Calculated properties

vdW-DF-C09 run on tetragonal SrHfO3 in I4/mcm, Ta(Sr) defect, 1 out of 8 finished: total spin magnetic moment of the cell = 3 Bohr magnetons, maximum local spin moment = 2.071 Bohr magnetons
WC run on Cu4MnSi2S7 in P1, v(S)^{×} defect (site 4 of 4), simulation box of 28 atoms finished: total spin magnetic moment of the cell = 9.999 Bohr magnetons, maximum local spin moment = 4.159 Bohr magnetons